First-principles data

fluorite-type In2Au by HSE06 hybrid DFT (remark: not checked against measurements) -> AFS (sum of spin-up and spin-down) 27.9 Å⁻², mean Fermi velocity vF 14.2 ×10⁵ m/s, Fermi-level DOS per atom 0.303 states/(eV atom)
L12 Rh3Ti by LAK (remark: not checked against measurements) -> AFS (sum of spin-up and spin-down) 42.1 Å⁻², mean Fermi velocity vF 5.72 ×10⁵ m/s, Fermi-level DOS per atom 0.756 states/(eV atom)
Os2LuSi2 (I4/mmm) by RPBE (remark: not checked against measurements) -> AFS (sum of spin-up and spin-down) 25.8 Å⁻², mean Fermi velocity vF 5.11 ×10⁵ m/s, Fermi-level DOS per atom 0.564 states/(eV atom)
SnAuCu (I4/mmm) by TASK (remark: not checked against measurements) -> AFS (sum of spin-up and spin-down) 28.6 Å⁻², mean Fermi velocity vF 12.7 ×10⁵ m/s, Fermi-level DOS per atom 0.268 states/(eV atom)
In2PdLi (Fm-3m) by HSE06 hybrid DFT (remark: not checked against measurements) -> AFS (sum of spin-up and spin-down) 24.8 Å⁻², mean Fermi velocity vF 13.8 ×10⁵ m/s, Fermi-level DOS per atom 0.209 states/(eV atom)
Mo3B2 (P4/mbm) by r2SCAN+SOC (remark: not checked against measurements) -> AFS (sum of spin-up and spin-down) 33.9 Å⁻², mean Fermi velocity vF 6.00 ×10⁵ m/s, Fermi-level DOS per atom 0.452 states/(eV atom)
Ni3Li5N3 (P-62m) by HSE06 hybrid DFT (remark: not checked against measurements; this method has a lower state, which isn't used) -> AFS (sum of spin-up and spin-down) 26.6 Å⁻², mean Fermi velocity vF 7.84 ×10⁵ m/s, Fermi-level DOS per atom 0.236 states/(eV atom)
L10 ZnPt by HSE06 hybrid DFT (remark: not checked against measurements) -> AFS (sum of spin-up and spin-down) 28.3 Å⁻², mean Fermi velocity vF 14.4 ×10⁵ m/s, Fermi-level DOS per atom 0.184 states/(eV atom)